Calculated properties

HISS gives ordered In0.75Ga0.25Se (Pm-3m) a D(E) averaged from about 0.4 eV below to about 0.4 eV above EF of 0.339 states/eV per atom and an ω_max(Γ) of the simulation cell of 143.7 cm⁻¹.
DFT-HSE06 gives a neutral Pt-on-Sc antisite in ScPtZn (Cmcm) (36-atom cell) a D(E) averaged from about 0.4 eV below to about 0.4 eV above EF of 0.395 states/eV per atom.
DFT-r2SCAN gives P-site Si (Si(P)) in SrGe2P2 (R-3m) (1 in 14) a D(E) averaged from about 0.4 eV below to about 0.4 eV above EF of 0.095 states/eV per atom.
DFT-HSE06 predicts that Fe-site vanadium in cubic FeBaO3 (1 in 7) has a D(E) averaged from about 0.4 eV below to about 0.4 eV above EF of 0.080 states/eV per atom, a spin polarization near EF of 97.63 %, a total spin moment ms of the cell of 25 Bohr magnetons and a maximum atom-resolved spin moment of 3.778 Bohr magnetons.
BEEF-vdW gives a neutral Nb-on-Sc antisite in ScNbSi (P4/nmm) (24-atom cell) (remark: doubtful: the average over energy may be far from the value at the Fermi level itself, and can even change the other way) a D(E) averaged from about 0.4 eV below to about 0.4 eV above EF of 0.739 states/eV per atom.
DFT-PBEsol gives ordered Nb2CSi0.5Sn0.5 (P-6m2) a D(E) averaged from about 0.4 eV below to about 0.4 eV above EF of 0.472 states/eV per atom.
DFT-HSE06 gives NiRu2Sc3 (P4/mmm) a D(E) averaged from about 0.4 eV below to about 0.4 eV above EF of 0.372 states/eV per atom.
DFT-PBEsol gives a neutral Pt vacancy (V(Pt)) (next to 12 Pt) in Pt3Mo (P4/mmm) (36-atom cell) a D(E) averaged from about 0.4 eV below to about 0.4 eV above EF of 0.855 states/eV per atom.
DFT-PBEsol predicts that Cu-site Ni (Ni(Cu)) (next to 8 Al and 3 Co) in Al6Cu2CoIr (P3m1) (25% Ni) has a D(E) averaged from about 0.4 eV below to about 0.4 eV above EF of 0.349 states/eV per atom.
DFT-HSE06 predicts that Cd substituting for Zr in rock-salt ZrC (Fm-3m) (6.25% Cd) has a D(E) averaged from about 0.4 eV below to about 0.4 eV above EF of 0.187 states/eV per atom.
DFT-HSE06 predicts that a neutral Ge interstitial (Ge(i)) in ordered BaAg2Sn0.5Ge1.5 (P-4m2) (30-atom cell) has a D(E) averaged from about 0.4 eV below to about 0.4 eV above EF of 0.339 states/eV per atom.
PBEsol+U predicts that N-site O (O(N)) (site 4 of 7) in TiZr2Hf4N7 (R3m) (4.76% O) has a D(E) averaged from about 0.4 eV below to about 0.4 eV above EF of 0.336 states/eV per atom.
DFT-HSE06 predicts that Y substituting for Ca in Ca2CuO3 (Immm) (1 in 10) has a D(E) averaged from about 0.4 eV below to about 0.4 eV above EF of 0.125 states/eV per atom.
DFT-PBEsol predicts that ZnCoZrSc (F-43m) has a D(E) averaged from about 0.4 eV below to about 0.4 eV above EF of 0.811 states/eV per atom, a Voigt–Reuss–Hill shear modulus of 37.69 GPa, a modulus of elasticity (Hill average) of 102.6 GPa, a C11 of 180.2 GPa, a C12 of 95.35 GPa and a C44 of 34.83 GPa.
DFT-r2SCAN gives a neutral In vacancy in AuInSn (P63mc) (24-atom cell) a D(E) averaged from about 0.4 eV below to about 0.4 eV above EF of 0.396 states/eV per atom.
optB88-vdW predicts that Mg-site Pb (Pb(Mg)) (13-fold site) in Pt3Hf2Mg2 (R3m) (1 in 8) has a D(E) averaged from about 0.4 eV below to about 0.4 eV above EF of 0.451 states/eV per atom.
DFT-r2SCAN predicts that Zn-site Al (Al(Zn)) in ZnCu2Pd9 (P4/mmm) (1 in 4) has a D(E) averaged from about 0.4 eV below to about 0.4 eV above EF of 0.853 states/eV per atom.
TM gives Al substituting for Ge (5-fold site) in LaNiGe3 (I4mm) (1 in 15) a D(E) averaged from about 0.4 eV below to about 0.4 eV above EF of 0.306 states/eV per atom.
DFT-HSE06 gives In5NP3Sb (Cm) a D(E) averaged from about 0.4 eV below to about 0.4 eV above EF of 0.059 states/eV per atom.
DFT-PBEsol predicts that Zr7As4 (P-1) has a D(E) averaged from about 0.4 eV below to about 0.4 eV above EF of 0.705 states/eV per atom.
r2SCAN+SOC gives Zr6N6Te2S (P-31m) a D(E) averaged from about 0.4 eV below to about 0.4 eV above EF of 0.051 states/eV per atom.
DFT-r2SCAN gives Mo-site Bi (Bi(Mo)) (next to 6 Se) in a sheet of Mo2NbSe4Te2 (1 in 6) a D(E) averaged from about 0.4 eV below to about 0.4 eV above EF of 0.480 states/eV per atom.
DFT-PBEsol gives a neutral Sr vacancy (V(Sr)) (next to 8 Ag and 4 Si) in AgSrSi (I-4m2) (30-atom cell) a D(E) averaged from about 0.4 eV below to about 0.4 eV above EF of 0.522 states/eV per atom.
DFT-PBEsol gives Sr-site Na (Na(Sr)) (next to 4 P and 3 Pt) in Pt3Sr4P (Pmm2) (1 in 16) a D(E) averaged from about 0.4 eV below to about 0.4 eV above EF of 0.339 states/eV per atom.
HISS predicts that a neutral Ni vacancy (V(Ni)) (next to 4 Si) in Ni3PtSi5 (P3m1) (36-atom cell) has a D(E) averaged from about 0.4 eV below to about 0.4 eV above EF of 0.205 states/eV per atom.
SOGGA gives PdCaP (Amm2) a D(E) averaged from about 0.4 eV below to about 0.4 eV above EF of 0.437 states/eV per atom.
DFT-PBEsol predicts that a neutral B vacancy (V(B)) (site 1 of 3) in Mo2WTi3B4 (Amm2) (30-atom cell) has a D(E) averaged from about 0.4 eV below to about 0.4 eV above EF of 0.444 states/eV per atom.
BLYP predicts that CaNiCu4 (P-6m2) has a D(E) averaged from about 0.4 eV below to about 0.4 eV above EF of 0.374 states/eV per atom.
HISS gives a neutral Sc-on-Y antisite defect (Sc(Y)) in Sc2Y2O (P4/mmm) (30-atom cell) a D(E) averaged from about 0.4 eV below to about 0.4 eV above EF of 0.674 states/eV per atom.
optB88-vdW predicts that a neutral Zr vacancy in ZrNbTe4 (P-3m1) (24-atom cell) has a D(E) averaged from about 0.4 eV below to about 0.4 eV above EF of 0.678 states/eV per atom.
DFT-r2SCAN gives Ir-site Ru (Ru(Ir)) in IrSc2 (Fd-3m) (1 in 8) a D(E) averaged from about 0.4 eV below to about 0.4 eV above EF of 0.779 states/eV per atom.
GFN1-xTB (tight binding) predicts that VMoW2Se8 (Pmm2) (remark: doubtful: it relaxed to a cell whose proportions differ from the given one's by over 8%) has a D(E) averaged from about 0.4 eV below to about 0.4 eV above EF of 0.471 states/eV per atom.